When the gas-phase dissociative electron attachment e⁻ + Si(NEtMe)(OMe)3 → Si(OMe)3⁻ + NEtMe is calculated with r²SCAN-D4//ωB97X-D3(BJ) (remark: not checked against measurements), the thermochemical threshold at 0 K is 2.75 eV.

We ran ωB97M-V//ωB97X-D3(BJ) on the gas-phase abstraction Ir(MeCp)(chd) + CH3 → Ir(cyclo[C(CH2)CHCHCHCH])(chd) + CH4 (chd: 1,3-cyclohexadiene) (remark: this method missed its lab check on transition metals' reaction enthalpies) and found that its ΔH_rxn at 298 K is -49.5 kJ mol⁻¹, its ΔG_rxn (100 °C, 1 bar) is -46.6 kJ mol⁻¹, its ΔG_rxn (200 °C, 1 bar) is -45.7 kJ mol⁻¹, its ΔG_rxn (300 °C, 1 bar) is -44.7 kJ mol⁻¹ and its ΔG_rxn (400 °C, 1 bar) is -43.7 kJ mol⁻¹.

When the aqueous oxidation of the Si-H bond of Si(GeH3)2(OH)-H (a cluster model of SiGe) by HO2⁻ (3 further explicit waters, etchant at 1 mol/L, multistep oxidation) is calculated with ωB97M-V/C-PCM//B3LYP-D4 (remark: this method missed its lab check), the G_rel of the reactant complex (RC) at 25 °C, with the infinitely separated reactants set to zero is -21.5 kJ mol⁻¹, the activation free energy from the separated reactants to the first transition state (Si–O bond formation) at 25 °C is 11.6 kJ mol⁻¹, the G(adduct intermediate) − G(separated reactants) at 25 °C is -19.2 kJ mol⁻¹ and the Gibbs free energy of the product complex relative to the separated reactants at 25 °C is -446.6 kJ mol⁻¹.

We ran r²SCAN+rVV10 on the band of the bend of OH bonded to Si (the higher in wavenumber of 2 such; one mode per cell) at the reacting site before the step O-SiH2I* + H2O → O-SiH2(OH)* + HI (earlier: SiH2I2 binds at O-H and loses I as HI) on low-cristobalite SiO2(101) (single-silanol coverage: 4.9 nm⁻²) (1.6 nm² cell) (remark: not checked against measurements) and found that its surface-normal component of the infrared intensity per cell is 93 km/mol.